DFT results

We ran r2SCAN on La4AuC in #15 and found that its ratio of absorption cross-section to particle volume for a small sphere suspended in water at wavelengths of 400 to 700 nm is 23 μm²/μm³ and its ratio of absorption cross-section to particle volume for a small sphere suspended in water at wavelengths of 700 to 1350 nm is 6.3 μm²/μm³.
We ran r2SCAN on Sr4Pt2Al3 in C2/m and found that its ratio of absorption cross-section to particle volume for a small sphere suspended in water at wavelengths of 400 to 700 nm is 32 μm²/μm³ and its ratio of absorption cross-section to particle volume for a small sphere suspended in water at wavelengths of 700 to 1350 nm is 5.9 μm²/μm³.
We ran r2SCAN on LaSc2O4 in Cmcm and found that its ratio of absorption cross-section to particle volume for a small sphere suspended in water at wavelengths of 400 to 700 nm is 8.8 μm²/μm³ and its ratio of absorption cross-section to particle volume for a small sphere suspended in water at wavelengths of 700 to 1350 nm is 28 μm²/μm³.
When Sc4Pt2AgAu in #166 is calculated with r2SCAN, the ratio of absorption cross-section to particle volume for a small sphere suspended in water at wavelengths of 400 to 700 nm is 29 μm²/μm³ and the ratio of absorption cross-section to particle volume for a small sphere suspended in water at wavelengths of 700 to 1350 nm is 6.9 μm²/μm³.
When Sc2Ga8Al in #123 is calculated with r2SCAN, the ratio of absorption cross-section to particle volume for a small sphere suspended in water at wavelengths of 400 to 700 nm is 8.9 μm²/μm³ and the ratio of absorption cross-section to particle volume for a small sphere suspended in water at wavelengths of 700 to 1350 nm is 2.7 μm²/μm³.
When Ni2IrSn in P4/mmm is calculated with r2SCAN, the ratio of absorption cross-section to particle volume for a small sphere suspended in water at wavelengths of 400 to 700 nm is 15 μm²/μm³ and the ratio of absorption cross-section to particle volume for a small sphere suspended in water at wavelengths of 700 to 1350 nm is 3.9 μm²/μm³.
We ran r2SCAN+rVV10 on SmSbTe in #129 and found that its ratio of absorption cross-section to particle volume for a small sphere suspended in water at wavelengths of 400 to 700 nm is 14 μm²/μm³ and its ratio of absorption cross-section to particle volume for a small sphere suspended in water at wavelengths of 700 to 1350 nm is 7.3 μm²/μm³.
When AgPbBr4 in #14 is calculated with r2SCAN+rVV10, the ratio of absorption cross-section to particle volume for a small sphere suspended in water at wavelengths of 400 to 700 nm is 6.5 μm²/μm³ and the ratio of absorption cross-section to particle volume for a small sphere suspended in water at wavelengths of 700 to 1350 nm is 16 μm²/μm³.
When CoRh2Ga8 in #12 is calculated with r2SCAN, the ratio of absorption cross-section to particle volume for a small sphere suspended in water at wavelengths of 400 to 700 nm is 11 μm²/μm³ and the ratio of absorption cross-section to particle volume for a small sphere suspended in water at wavelengths of 700 to 1350 nm is 6.0 μm²/μm³.
When Zr2Ru5GaB2 in P4/mbm is calculated with r2SCAN, the ratio of absorption cross-section to particle volume for a small sphere suspended in water at wavelengths of 400 to 700 nm is 8.9 μm²/μm³ and the ratio of absorption cross-section to particle volume for a small sphere suspended in water at wavelengths of 700 to 1350 nm is 5.6 μm²/μm³.
When SrCaPdCu in #38 is calculated with r2SCAN, the ratio of absorption cross-section to particle volume for a small sphere suspended in water at wavelengths of 400 to 700 nm is 30 μm²/μm³ and the ratio of absorption cross-section to particle volume for a small sphere suspended in water at wavelengths of 700 to 1350 nm is 7.8 μm²/μm³.
We ran r2SCAN on MnPd2Cu in Fm-3m and found that its ratio of absorption cross-section to particle volume for a small sphere suspended in water at wavelengths of 400 to 700 nm is 18 μm²/μm³ and its ratio of absorption cross-section to particle volume for a small sphere suspended in water at wavelengths of 700 to 1350 nm is 4.8 μm²/μm³.
We ran r2SCAN on YMoB3 in #11 and found that its ratio of absorption cross-section to particle volume for a small sphere suspended in water at wavelengths of 400 to 700 nm is 15 μm²/μm³ and its ratio of absorption cross-section to particle volume for a small sphere suspended in water at wavelengths of 700 to 1350 nm is 5.6 μm²/μm³.
We ran r2SCAN on CaCo2Ga in P63/mmc and found that its ratio of absorption cross-section to particle volume for a small sphere suspended in water at wavelengths of 400 to 700 nm is 22 μm²/μm³ and its ratio of absorption cross-section to particle volume for a small sphere suspended in water at wavelengths of 700 to 1350 nm is 6.1 μm²/μm³.
When ScMgCo in #107 is calculated with r2SCAN, the ratio of absorption cross-section to particle volume for a small sphere suspended in water at wavelengths of 400 to 700 nm is 17 μm²/μm³ and the ratio of absorption cross-section to particle volume for a small sphere suspended in water at wavelengths of 700 to 1350 nm is 6.7 μm²/μm³.
We ran r2SCAN on MnCoB2 in #38 and found that its ratio of absorption cross-section to particle volume for a small sphere suspended in water at wavelengths of 400 to 700 nm is 15 μm²/μm³ and its ratio of absorption cross-section to particle volume for a small sphere suspended in water at wavelengths of 700 to 1350 nm is 5.9 μm²/μm³.
When MoNiAu2 in #99 is calculated with r2SCAN, the ratio of absorption cross-section to particle volume for a small sphere suspended in water at wavelengths of 400 to 700 nm is 13 μm²/μm³ and the ratio of absorption cross-section to particle volume for a small sphere suspended in water at wavelengths of 700 to 1350 nm is 3.6 μm²/μm³.
When Sc4GaS2 in #63 is calculated with r2SCAN, the ratio of absorption cross-section to particle volume for a small sphere suspended in water at wavelengths of 400 to 700 nm is 21 μm²/μm³ and the ratio of absorption cross-section to particle volume for a small sphere suspended in water at wavelengths of 700 to 1350 nm is 7.7 μm²/μm³.
We ran r2SCAN on LaNi4Cu in #65 and found that its ratio of absorption cross-section to particle volume for a small sphere suspended in water at wavelengths of 400 to 700 nm is 16 μm²/μm³ and its ratio of absorption cross-section to particle volume for a small sphere suspended in water at wavelengths of 700 to 1350 nm is 4.0 μm²/μm³.
When MgPdAuZn in #47 is calculated with r2SCAN, the ratio of absorption cross-section to particle volume for a small sphere suspended in water at wavelengths of 400 to 700 nm is 29 μm²/μm³ and the ratio of absorption cross-section to particle volume for a small sphere suspended in water at wavelengths of 700 to 1350 nm is 2.0 μm²/μm³.
When cubic thallium(III) oxide is calculated with r2SCAN, the ratio of absorption cross-section to particle volume for a small sphere suspended in water at wavelengths of 400 to 700 nm is 8.4 μm²/μm³ and the ratio of absorption cross-section to particle volume for a small sphere suspended in water at wavelengths of 700 to 1350 nm is 3.2 μm²/μm³.
We ran r2SCAN on TaV5 in #194 and found that its ratio of absorption cross-section to particle volume for a small sphere suspended in water at wavelengths of 400 to 700 nm is 9.7 μm²/μm³ and its ratio of absorption cross-section to particle volume for a small sphere suspended in water at wavelengths of 700 to 1350 nm is 2.9 μm²/μm³.
When ScCr2C2 in #70 is calculated with r2SCAN, the ratio of absorption cross-section to particle volume for a small sphere suspended in water at wavelengths of 400 to 700 nm is 16 μm²/μm³ and the ratio of absorption cross-section to particle volume for a small sphere suspended in water at wavelengths of 700 to 1350 nm is 5.7 μm²/μm³.
When Sc2Ti3Si4 in #14 is calculated with r2SCAN, the ratio of absorption cross-section to particle volume for a small sphere suspended in water at wavelengths of 400 to 700 nm is 15 μm²/μm³ and the ratio of absorption cross-section to particle volume for a small sphere suspended in water at wavelengths of 700 to 1350 nm is 6.4 μm²/μm³.